First-principles data

| compound | symmetry | case | method | V/N [Å³/atom] |
|---|---|---|---|---|
| Al2B3N5 | Imm2 | under 3 GPa | r²SCAN | 7.5 |